First-principles data

GeSi6C7 (No. 160) was studied in SevenNet-0+D3(BJ) (machine-learned potential), where its single-crystal elastic constant C44 equals 105.1 GPa, its Poisson's ratio (Hill) equals 0.265, its calculated Vickers hardness (empirical relation) equals 18.23 GPa, its longitudinal sound velocity vl (polycrystalline) equals 10.15 km/s, its vt (polycrystal) equals 5.738 km/s and its Debye temperature from elastic constants equals 867.1 K.